First-principles data

- LiLaScCd in F-43m: TASK D(E) averaged from about 0.2 eV below to about 0.2 eV above EF 0.970 states/eV per atom, mean Fermi speed 2.897 10⁵ m/s